RuCo$_{3}$Ge$_{2}$Si$_{2}$ [Cm]
functional: PBEsol
volume per atom: 12.8 Å³/atom